monoclinic ordered Ta0.25Nb0.75Al3 (space group P2/m), Ni-for-Al substitution (site 1 of 6), 1 in 24 by optB86b-vdW -> DOS within ~0.4 eV of E_F 0.373 states/eV per atom, DOS spin polarization near E_F -7.00 %, net magnetic moment of the simulation cell (spin only) 0.715 Bohr magnetons, maximum spin magnetic moment on a single atom 0.341 Bohr magnetons
cubic RhZnSb(110) surface (space group F-43m), 8.6 Å film by LDA -> DOS within ~0.2 eV of E_F 0.617 states/eV per atom
monoclinic PdAu2Sn6(100) surface (space group C2/m), 15.1 Å film by HSE06 (remark: doubtful: it includes the strain energy of another functional's geometry) -> E_surf 0.66 J m⁻²
monoclinic Al2Ge2O7(001) surface (space group C2/c), 9.1 Å film by PBEsol -> E_vac − E_CBM 4.70 eV
tetragonal Ca4MgAg (space group P4/mmm), neutral interstitial Ag, 24-atom cell by rMS-RPBEl -> DOS within ~0.4 eV of E_F 0.807 states/eV per atom
ordered Sn0.5Ge0.5Te, Sb-for-Te substitution (5-fold site) in a sheet, 1 in 18 by r2SCAN (remark: doubtful) -> workfunction 4.36 eV
tetragonal RhZn2Ga (space group P4/mmm), neutral Ga monovacancy, 32-atom cell by r2SCAN+rVV10 -> DOS within ~0.4 eV of E_F 0.400 states/eV per atom
orthorhombic PbCdSTe (space group Pmm2), neutral Cd monovacancy, 32-atom cell, from the pure elements by r2SCAN+rVV10 (remark: doubtful: a reported test of magnetic order or of stability may not show what is said of it) -> energy of formation 1.03 eV
TiAg, (101) surface slab, about 14 Å thick by r2SCAN-L -> DOS within ~0.2 eV of E_F 0.754 states/eV per atom
orthorhombic ordered Sn0.125Ge0.875Se0.875Te0.125 (space group Pmm2), neutral Ge monovacancy (site 1 of 5), 32-atom cell by r2SCAN (remark: doubtful: the cells may differ in a second way, such as a distortion that only some of them made, so their differences needn't come from the stated change) -> maximum host-atom displacement 0.617 Å
cubic LiPd2 (space group Fd-3m), Cu-for-Li substitution, 1 in 8 by PBEsol -> substitution energy E_sub 1.56 eV
hexagonal Ti6GeSi2(10-10) surface (space group P-62m), 5.9 Å film by SG4 (remark: doubtful: it includes the strain energy of another functional's geometry) -> E_surf 2.67 J m⁻²
tetragonal TiFePt2 (space group P4/mmm), neutral Fe monovacancy, 32-atom cell by PBEsol+DMFT -> max. long-lived d moment (PM state) 2.065 Bohr magnetons, maximum short-time (τ = 0) d-shell moment 2.467 Bohr magnetons
rhombohedral NiGaF6(10-10) surface (space group R-3), 7.1 Å film by r2SCAN (remark: doubtful) -> maximum spin magnetic moment on a single atom 2.075 Bohr magnetons
trigonal Ta3Nb2CN4 (space group P3m1), neutral N-on-C antisite defect, 40-atom cell, from the pure elements by SevenNet-l3i5 (machine-learned potential) -> energy of formation -2.45 eV
trigonal ordered VSe0.25S1.75 (space group P3m1) by rVV10 -> volumetric mass density 3.884 g/cm3, nearest-neighbor distance averaged over all atoms 2.379 Å, unit-cell parameter a 6.527 Å, unit cell dimension c 5.879 Å, average distance from Se to its 3 nearest neighbors 2.524 Å, average distance from S to its 3 nearest neighbors 2.374 Å
RhPt2Zn3 (space group P4/mmm), (101) surface, 11.4 Å film by BEEF-vdW -> workfunction 4.78 eV
V2AlC MAX phase (space group P63/mmc), Si substituting for C, 1 in 8 by PBEsol -> substitution energy E_sub 4.09 eV
Mg2AuSn (space group P4/mmm), (110) surface, 13.8 Å film by r2SCAN -> nearest-neighbor distance averaged over all atoms 2.863 Å, geometric slab thickness excluding atomic radii 11.47 Å, shortest interatomic distance 2.749 Å
beta′-MoO3 (space group P21/c), Na-for-Mo substitution (6-fold site), 1 in 8 by WC -> net magnetic moment of the simulation cell (spin only) 5 Bohr magnetons, maximum spin magnetic moment on a single atom 1.381 Bohr magnetons
tetragonal Ti2Mo2N3(100) surface (space group I4/mmm), 8.4 Å film by PBEsol -> workfunction 3.47 eV
tetragonal HfTiTaPd(110) surface (space group P4mm), 9.1 Å film by HSE06 -> computed band gap 0.00 eV
hexagonal Mn5Ni (space group P-62m) by r2SCAN -> DOS within ~0.2 eV of E_F 1.244 states/eV per atom, G_VRH 110.1 GPa, aggregate Young's modulus Y (VRH) 294.6 GPa, C11 434.9 GPa, C12 279.1 GPa, C13 184.6 GPa
SrMg2I6, atomically thin sheet by r2SCAN-L -> E_vac − E_CBM 2.62 eV
Sr2Pd2In3 (space group C2/m), (001) surface, 13.9 Å film by rMS-RPBEl -> DOS within ~0.2 eV of E_F 0.573 states/eV per atom
monoclinic La3Ir3Ga2 (space group P21/m), neutral La monovacancy (8-fold site), 32-atom cell by r2SCAN+SOC -> DOS within ~0.4 eV of E_F 0.615 states/eV per atom
Al5As3Sb2 (space group Cm), Bi substituting for Sb (site 1 of 2), 1 in 6 by r2SCAN -> unit-cell parameter a 13.78 Å, unit cell dimension b 4.163 Å, unit cell dimension c 10.21 Å, average nearest-neighbor distance at the 4-coordinate dopant site 2.691 Å, relative variation of the volume per atom 0.511 %
monoclinic HgN2(010) surface (space group C2/m), 8.7 Å film by PBEsol -> VBM depth below vacuum 4.95 eV
trigonal ZrW2O8 (space group P-3m1), atomically thin sheet, 2 layers by HSE12s+SOC -> E_vac − E_CBM 5.42 eV
orthorhombic Rb2NaAs (space group Cmcm) by PBEsol -> volume 35.1 Å^3/atom
tetragonal ScZrTe(101) surface (space group P4/nmm), 10.9 Å film by HISS -> workfunction 3.23 eV
orthorhombic ordered Ta0.5Nb0.5W3 (space group Imm2) by HSE12s -> computed band gap 0.00 eV